Calculations on Mn5Ga2Ge (I-4m2) (under biaxial strain of +1% in the (001) plane) with DFT (r2SCAN) (remark: not the ground state) yield a volume per atom of 14.1 Å³ per atom.